DFT results

* slab model of the tetragonal HfO2 (001) surface (P42/nmc, free-standing, 6 cation layers), indices referred to a 3.6 × 3.6 × 5.2 Å cell, 1 × (2 N substituting for 3 O) per 25 Å² surface cell on each side: PBEsol on r2SCAN+rVV10 geometries (remark: not checked against measurements) energy of the crystal that it was cut from relative to the bulk monoclinic (P21/c) phase 134.8 meV per cation
* dissociation of Ta(NH2)4⁺ into Ta(NH2)3⁺ and NH2 in the gas phase: ωB97M-V//ωB97X-D3(BJ) (remark: not checked against measurements) dissociation energy at 0 K 4.58 eV
* Si(OH)3-H oxidation at the Si-H bond (oxidant: H2O2, solvent: water), 3 extra explicit H2O, [etchant] = 1 M, multistep oxidation, not the lowest path found: ωB97M-V/SMD//B3LYP-D4 (remark: this method missed its lab check; probably too high, as this functional overestimates saddles with a long O-O bond) Gibbs energy barrier at 25 °C (largest rise from the reactants or any minimum reached first) 134.5 kJ/mol
* beta-Si3N4 in P63/m, P on Si's site next to interstitial H, in its lowest form at each charge: DFT (r2SCAN) (remark: not checked against measurements) lowest principal value of the elastic dipole (positive if it expands the crystal) (charge 0) -5.9 eV, middle principal value of the elastic dipole (positive if it expands the crystal) (charge 0) 6.3 eV, highest principal value of the elastic dipole (positive if it expands the crystal) (charge 0) 10.7 eV
* gas-phase dissociative ionization e⁻ + AlF3(OMe2) → AlF2(OMe2)⁺ + F + 2 e⁻: ωB97M-V//ωB97X-D3(BJ) (remark: not checked against measurements) thermochemical threshold energy at 0 K 13.08 eV
* a-MoO3 surface (4.1 OH nm⁻²) representing the native oxide of molybdenum, tricarbonyl(trimethylenemethane)ruthenium adsorbed, cell footprint 1.46 nm²: transition-state theory on optB88-vdW//r2SCAN+rVV10 (remark: not checked against measurements; one patch of a glass that a learned potential made) Arrhenius activation energy of molecular desorption (250 °C) 0.80 eV, log10 of the rate constant of molecular desorption in s⁻¹ (150 °C) 7.7, log10 of the rate constant of molecular desorption in s⁻¹ (250 °C) 9.6, log10 of the rate constant of molecular desorption in s⁻¹ (350 °C) 10.8, log10 of the rate constant of molecular desorption in s⁻¹ (450 °C) 11.6
* clean Si(111)-2×2 with adatoms, band of the rock of SiH3 bonded to Si (2 modes per cell) at the reacting site after the step Si2H6(g) → Si2H5* + H* (at an adatom and the nearest rest atom (bare Si and bare Si)), cell covering 1.5 square nanometres: r2SCAN+rVV10 (remark: not checked against measurements; this method's intensities are noisy on Si and Ge, and weak ones by twofold or more; the product may have lower forms) infrared intensity (per cell, field normal to the surface) 13 km/mol
* low quartz (silica), point defect F_i, q = 0, point group C1: DFT (r2SCAN) bond length F-Si (at the defect) 1.645 Å, net spin moment 1 μB
* conversion of adsorbed CH2 and adsorbed oxygen into adsorbed CH and adsorbed OH on Ru(0001): harmonic transition-state theory on r2SCAN+rVV10//rev-vdW-DF2 (remark: the same calculation in rev-vdW-DF2 missed its lab check on barriers) log10 of the forward rate constant in s⁻¹ (200 °C, per site at unit coverages) -0.8, log10 of the forward rate constant in s⁻¹ (300 °C, per site at unit coverages) 1.7, log10 of the forward rate constant in s⁻¹ (400 °C, per site at unit coverages) 3.5, log10 of the backward rate constant in s⁻¹ (300 °C, per site at unit coverages) 3.0
* amorphous In-Ga-Zn oxide (In:Ga:Zn = 4:1:1), O atom (bonded to 2 In, 1 Ga and 1 Zn at 1.93 to 2.26 Å), defect-free, quenched sample 3: DFT (r2SCAN) (remark: such values missed their lab check; a learned potential made the glass) quadrupole coupling C_Q of ¹⁷O 3.04 MHz, field-gradient asymmetry η 0.71
* Mo(110) with an adatom, reaction Mo(HCOO)* + HCOOH(g) → Mo(HCOO)2* + 0.5 H2(g) at the added Mo atom (originally bonded to 4 Mo), simulation cell with a 1.75 nm² cross-section parallel to the surface: r2SCAN+rVV10 (remark: not checked against measurements; a state may be metastable) reaction energy of the ligand's uptake -2.58 eV
* gas-phase dissociative ionization e⁻ + HfCl4(OMe2) → HfCl3(OMe2) + Cl⁺ + 2 e⁻: B2GP-PLYP-D3(BJ)//ωB97X-D3(BJ) (remark: not checked against measurements) thermochemical threshold energy at 0 K 18.07 eV
* C2H5(ads) → CH3(ads) + CH2(ads) on δ-Ni2Si(100) with Ni termination, axes b < a < c: RPBE//rev-vdW-DF2 (remark: not checked against measurements) reaction energy (each species adsorbed separately) 0.47 eV
* rutile TiO2 with 2 Ti replaced by Y and 1 oxygen vacancy in a supercell of 24 formula units, stress-free P1 phase, most stable arrangement tested, ideal rutile frame with a ≤ b, single-domain state at fixed strain and 0 K: r2SCAN+rVV10 with PBEsol's Born charges and ε∞ (remark: this method missed its lab check; the rutile cell can't hold a distortion that may lower it; a very soft mode makes the permittivity uncertain along one axis; the cell is polar, so this may be a frozen ferroelectric's response; undoped rutile TiO2 comes out much too soft) lowest principal static permittivity 66.8, middle principal static permittivity 90.8, highest principal static permittivity 300
* antiparallel-stacked heterobilayer of ZrSe2 atop GaSe with the stacking sequence AbbA BaC, stacking order: bottom → top, anions: uppercase, in-plane lattices: strained to match: DFT (LDA) (remark: not checked against measurements) valence band maximum relative to the vacuum above -5.666 eV, conduction band minimum relative to the vacuum above -5.440 eV
* gaseous In(NMe3), name: (trimethylamine)indium: CCSD(T)//ωB97X-D3(BJ) (remark: not checked against measurements; more diffuse functions might bind the anion more; the ion is at best metastable) anion vertical detachment energy 0.07 eV